{"formula": "trigonal Mn2ReO6", "sg": "P-31m", "xc": "r2SCAN meta-GGA", "net magnetization [μB/atom]": 0.00}
{"formula": "rhombohedral Li3Ti3SbTe4", "sg": "R3m", "case": "double counting: fixed, bands: r2scan, kelvin: 600", "xc": "r2SCAN+DMFT at 600 K with a fixed double counting, paramagnetic", "paramagnetic DMFT band gap [eV]": 0.0, "largest long-lived local moment of the paramagnet along a single axis from dynamical mean-field theory [μB]": 1.66, "max. local √⟨m_z²⟩ (DMFT) [μB]": 2.00}